{"formula": "neutral aqueous hydrolysis of In(OH)₂(H₂O)–AsH₂ (a cluster mimicking InAs) at the In–As bond", "case": "1 extra explicit H2O, pure water, hydrolysis", "xc": "PBE0-D3(BJ)/SMD//B3LYP-D4", "remark": "this method missed its lab check; the change with temperature is unreliable; the metal has fewer neighbors than in many solids, so may react far more easily than its film; the metal may hold too few waters; ωB97M-V's barriers on metals are below measured ones", "log10 of the Eyring rate constant per bond (s⁻¹) in pure water at 80 °C": -1.3, "log10 of the Eyring rate constant per bond (s⁻¹) in pure water at 160 °C": -0.1}